Computed values

* Ni$_{5}$Cu$_{3}$ in No. 166, point defect Cu$_\text{Ni}$ (q = 0) (site 2 of 3), Ni-rich environment, 32 atoms per supercell: SevenNet-0 (machine-learned potential) formation energy -0.04 eV
* AgSn$_{4}$ in No. 12, point defect V$_\text{Sn}$ (q = 0), Sn-rich environment, 30 atoms per supercell: SCAN+rVV10 (remark: doubtful: it includes the strain energy of another functional's geometry) formation energy 0.33 eV